When a surface Al atom (bonded to 3 O, and to F of the adsorbate; 0.4 Å above the adsorbate-free surface's top heavy atom) beside intact adsorbed SiF4 on clean α-Al2O3(0001) surface (adsorption density 0.73 nm⁻²) is calculated with PBEsol ΔSCF on r²SCAN+rVV10 geometries (remark: its lab check passed, but had no case like this; partly dissociated, with a bond stretched by over 18%; its calibration, in a metal, may not carry over; a bond of the surface opens), the E_B(Al 2p3/2) (adsorbate-free surface E_vac = 0, calibrated to one experimental line) is 79.32 eV.